A (20$\bar{2}$1)-oriented surface of TiP-type HfAs was studied in r2SCAN+rVV10, where its surface energy γ equals 1.55 J/m2.

triclinic CaI$_4$ (space group P$\bar{1}$, no. 2) was studied in HSE06 hybrid DFT, where its calculated energy gap equals 2.17 eV.

Within r2SCAN meta-GGA, rhombohedral Mg$_2$BN$_2$Br (space group R$\bar{3}$m, no. 166) is found to have a mean atomic volume of 14.3 Å3/atom.

Within HSE06 hybrid DFT, CuCdGaS3 (space group Cm) is found to have a calculated energy gap of 1.42 eV.

orthorhombic NbB (space group Fmmm, no. 69) (ISPIN = 1) was studied in r2SCAN meta-GGA, where its E$_{form}$ equals -0.68 eV per atom.

Within HSE06 hybrid DFT, tetragonal Ba$_3$PbCl$_4$F$_4$ (space group P4mm, no. 99) is found to have a calculated smallest direct gap of 5.62 eV and a calculated SOC-corrected band gap of 4.93 eV.

Within a fit to the RPA's screening (on r2SCAN's bands), usovite (Ba$_2$CaMgAl$_2$F$_{14}$) is found to have an inverse screening radius of 1.45 Å⁻¹.

cubic VFeCoGe (space group F$\bar{4}$3m, no. 216) was studied in the RPA on formation and cohesion (on r2SCAN's orbitals) (remark: from ferromagnetic hcp Co), where its formation energy E$_f$ at the RPA level equals -0.174 eV per atom.

rhombohedral YTcI (space group R$\bar{3}$m, no. 166) was studied in r2SCAN meta-GGA, where its mass density equals 5.81 g/cm³, its energy above the convex hull of competing phases equals -19 meV/atom, its cohesive energy (E$_{coh}$) equals 4.74 eV per atom and its Fermi-level density of states equals 0.35 per eV per atom.

The (001) surface of ScTiAs (space group P4/nmm) was studied in r2SCAN meta-GGA, where its work function Φ equals 2.33 eV.

cubic Mg$_3$PN (space group Pm$\bar{3}$m, no. 221) was studied in diffusion Monte Carlo on cohesion (with LDA's fixed nodes), where its E$_{coh}$ (DMC) equals 3.43 eV per atom.

Within r2SCAN meta-GGA, tetragonal Fe$_6$CoGe (space group P4/mmm, no. 123) is found to have a mean atomic volume of 11.8 Å3/atom.